{"formula": "monoclinic zirconia", "case": "La_Zr-Al_Zr, net charge -2 e", "xc": "r²SCAN", "remark": "such values missed their lab check", "initial-state O 1s binding-energy shift from the perfect crystal (one atom 1.0 Å from the defect's centre) [eV]": -1.08, "initial-state O 1s binding-energy shift from the perfect crystal (one atom 2.0 Å from the defect's centre) [eV]": -0.40, "initial-state O 1s binding-energy shift from the perfect crystal (one atom 2.3 Å from the defect's centre) [eV]": -0.52, "initial-state O 1s binding-energy shift from the perfect crystal (one atom 2.6 Å from the defect's centre) [eV]": -0.44, "initial-state O 1s binding-energy shift from the perfect crystal (one atom 3.1 Å from the defect's centre) [eV]": -0.61, "initial-state O 1s binding-energy shift from the perfect crystal (one atom 3.2 Å from the defect's centre) [eV]": -0.38}
{"formula": "bixbyite indium oxide", "case": "Mg_In-Mg_In, charge state 0, at the In site coordinated by 6 O at 2.13–2.23 Å", "xc": "r²SCAN", "remark": "such values missed their lab check", "initial-state O 1s binding-energy shift from the perfect crystal (one atom 3.0 Å from the defect's centre, the higher in value of 2 sorts there) [eV]": -0.23, "initial-state O 1s binding-energy shift from the perfect crystal (one atom 3.1 Å from the defect's centre) [eV]": 1.92, "initial-state O 1s binding-energy shift from the perfect crystal (one atom 3.5 Å from the defect's centre) [eV]": -0.51, "initial-state O 1s binding-energy shift from the perfect crystal (one atom 3.8 Å from the defect's centre) [eV]": -0.12, "initial-state O 1s binding-energy shift from the perfect crystal (one atom 5.7 Å from the defect's centre) [eV]": 0.39}
{"formula": "monoclinic gallium oxide", "case": "Ti_Ga-Al_Ga, charge state +1, at the Ga site coordinated by 6 O at 1.94–2.07 Å", "xc": "r²SCAN", "remark": "such values missed their lab check", "initial-state O 1s binding-energy shift from the perfect crystal (one atom 1.2 Å from the defect's centre) [eV]": 0.90, "initial-state O 1s binding-energy shift from the perfect crystal (one atom 1.4 Å from the defect's centre) [eV]": 0.39, "initial-state O 1s binding-energy shift from the perfect crystal (mean over 2 atoms 2.4 Å from the defect's centre) [eV]": 0.24, "initial-state O 1s binding-energy shift from the perfect crystal (one atom 2.5 Å from the defect's centre, the lower in value of 2 sorts there) [eV]": 0.47, "initial-state O 1s binding-energy shift from the perfect crystal (one atom 2.5 Å from the defect's centre, the higher in value of 2 sorts there) [eV]": 0.82, "initial-state O 1s binding-energy shift from the perfect crystal (one atom 3.2 Å from the defect's centre, the lower in value of 2 sorts there) [eV]": 0.13}
{"formula": "MgO (magnesium oxide)", "case": "point defect Tc_Mg, net charge -1 e", "xc": "r²SCAN", "remark": "such values missed their lab check", "initial-state O 1s binding-energy shift from the perfect crystal (mean over 6 atoms 2.2 Å from the defect's centre) [eV]": -0.43}
{"formula": "alpha-Al2O3", "sg": "R-3c", "case": "C on O's site next to Zr on Al's site, charge +1", "xc": "r²SCAN", "remark": "such values missed their lab check", "initial-state O 1s binding-energy shift from the perfect crystal (one atom 4.6 Å from the defect's centre) [eV]": 0.56, "initial-state O 1s binding-energy shift from the perfect crystal (one atom 5.4 Å from the defect's centre) [eV]": 0.57}
{"formula": "zircon-type hafnium silicate", "case": "v_O-v_O, net charge -2 e", "xc": "r²SCAN", "remark": "such values missed their lab check", "initial-state O 1s binding-energy shift from the perfect crystal (one atom 2.3 Å from the defect's centre, the lower in value of 2 sorts there) [eV]": -0.86, "initial-state O 1s binding-energy shift from the perfect crystal (one atom 2.3 Å from the defect's centre, the higher in value of 2 sorts there) [eV]": -0.18, "initial-state O 1s binding-energy shift from the perfect crystal (one atom 2.8 Å from the defect's centre) [eV]": -0.98, "initial-state O 1s binding-energy shift from the perfect crystal (one atom 3.0 Å from the defect's centre) [eV]": -0.86, "initial-state O 1s binding-energy shift from the perfect crystal (one atom 3.1 Å from the defect's centre, the lower in value of 2 sorts there) [eV]": -0.89, "initial-state O 1s binding-energy shift from the perfect crystal (one atom 3.1 Å from the defect's centre, the higher in value of 2 sorts there) [eV]": -0.59}
{"formula": "α-tin monoxide", "case": "N_O-F_O, net charge 0 e", "xc": "r²SCAN", "remark": "such values missed their lab check", "initial-state O 1s binding-energy shift from the perfect crystal (mean over 2 atoms 2.9 Å from the defect's centre) [eV]": 0.01, "initial-state O 1s binding-energy shift from the perfect crystal (mean over 2 atoms 3.1 Å from the defect's centre) [eV]": -0.01, "initial-state O 1s binding-energy shift from the perfect crystal (one atom 4.0 Å from the defect's centre) [eV]": 0.04, "initial-state O 1s binding-energy shift from the perfect crystal (one atom 4.2 Å from the defect's centre) [eV]": -0.08, "initial-state O 1s binding-energy shift from the perfect crystal (mean over 2 atoms 4.8 Å from the defect's centre) [eV]": 0.13, "initial-state O 1s binding-energy shift from the perfect crystal (mean over 2 atoms 4.9 Å from the defect's centre) [eV]": -0.11}
{"formula": "tetragonal strontium titanate", "case": "point defect Au_Ti, net charge +1 e", "xc": "r²SCAN", "remark": "such values missed their lab check", "initial-state O 1s binding-energy shift from the perfect crystal (mean over 6 atoms 2.0 Å from the defect's centre) [eV]": 0.74, "initial-state O 1s binding-energy shift from the perfect crystal (one atom 4.3 Å from the defect's centre) [eV]": 0.11, "initial-state O 1s binding-energy shift from the perfect crystal (one atom 4.4 Å from the defect's centre) [eV]": 0.11}
{"formula": "ordered Hf0.5Zr0.5O2", "sg": "Pc", "case": "Y_Hf-W_Hf, polar orthorhombic phase, alternating Hf/Zr (001) layers, charge state +1", "xc": "r²SCAN", "remark": "such values missed their lab check", "initial-state O 1s binding-energy shift from the perfect crystal (one atom 3.0 Å from the defect's centre) [eV]": -0.02, "initial-state O 1s binding-energy shift from the perfect crystal (one atom 3.1 Å from the defect's centre) [eV]": -0.05, "initial-state O 1s binding-energy shift from the perfect crystal (one atom 3.2 Å from the defect's centre) [eV]": 0.70, "initial-state O 1s binding-energy shift from the perfect crystal (one atom 3.7 Å from the defect's centre) [eV]": 1.05, "initial-state O 1s binding-energy shift from the perfect crystal (one atom 3.8 Å from the defect's centre) [eV]": 0.14, "initial-state O 1s binding-energy shift from the perfect crystal (one atom 3.9 Å from the defect's centre, the lower in value of 2 sorts there) [eV]": -0.10}